{"compound": "ScOBr", "space_group": "Pmmn, orthorhombic", "method": "vdW-DF3-opt2", "calculated band gap Eg [eV]": 3.21}
{"compound": "YbLi4As2", "space_group": "R-3m, rhombohedral", "method": "r²SCAN", "calculated band gap Eg [eV]": 0.00}
{"compound": "Tl4Mg3Mn2S7", "space_group": "P3m1", "method": "r²SCAN", "calculated band gap Eg [eV]": 0.63}
{"compound": "CdPb2O2Cl2", "space_group": "C2/m, monoclinic", "method": "HSE", "calculated band gap Eg [eV]": 3.59}
{"compound": "Bi2AgO2I3", "space_group": "P4/nmm, tetragonal", "method": "r2SCAN+rVV10", "calculated band gap Eg [eV]": 0.87}
{"compound": "GaGd", "space_group": "Cmcm, orthorhombic", "method": "r²SCAN", "calculated band gap Eg [eV]": 0.00}
{"compound": "Al2LaNa3P4", "space_group": "P2/c, monoclinic", "method": "r²SCAN", "calculated band gap Eg [eV]": 1.68}
{"compound": "Fe4Ni3Li4O11", "space_group": "C2/m, monoclinic", "method": "r2SCAN+U", "calculated band gap Eg [eV]": 2.09}
{"compound": "AcPoCl", "space_group": "Pnma, orthorhombic", "method": "HSE", "calculated band gap Eg [eV]": 1.77}
{"compound": "BiRh2Li", "space_group": "Fm-3m, cubic", "method": "r²SCAN", "calculated band gap Eg [eV]": 0.00}
{"compound": "BiTlCs2I6", "space_group": "Fm-3m, cubic", "method": "HSE", "calculated band gap Eg [eV]": 1.71}
{"compound": "BaTe3", "space_group": "P-42_1m, tetragonal", "method": "r²SCAN", "calculated band gap Eg [eV]": 1.11}
{"compound": "RbCaF3", "space_group": "P4/mmm", "observed": "RbCaF3 (Pm-3m): band gap = 10.9 eV", "method": "HSE", "calculated band gap Eg [eV]": 7.88}
{"compound": "SeO2", "space_group": "Pmc2_1, orthorhombic", "method": "HSE", "calculated band gap Eg [eV]": 4.84}
{"compound": "RuMg3P2", "space_group": "Pn-3m, cubic", "method": "GGA-PBE", "calculated band gap Eg [eV]": 0.00}
{"compound": "IrNaCs2F6", "space_group": "R-3m, rhombohedral", "method": "DD-r2SCANH with spin-orbit coupling", "calculated band gap Eg [eV]": 7.47}